DFT results

Task: estimate the DFT-HSE06 result for O interstitial near the amorphous ZrO2/amorphous Al2O3 interface (1.5 Å into the amorphous Al2O3 from interface 1, bonded to 1 Al + 3 Zr at charge +2, bonded to 3 Al + 1 Zr at charge -2) (remark: one site in one model; this method missed its lab check).
Answer: Fermi-contact term A_iso for O-17, atom of highest spin density, q = -1 -56.3 MHz

Q: What does r2SCAN with a full core hole give for an O atom (neighbours In at 2.06 Å (which has 6 O), In at 2.06 Å (5 O), In at 2.17 Å (6 O)) in a-In-Ga-O (cation ratio In:Ga = 3:1) (defect-free, quenched sample 8, 1 eV broadening, energy scale calibrated to ZnO's measured peak) (remark: not checked against measurements; a learned potential made the glass)?
A: The X-ray absorption cross-section σ at O K-edge peak 1 of 2 is 0.92 Mb and the σ_abs at O K-edge peak 2 of 2 is 0.83 Mb.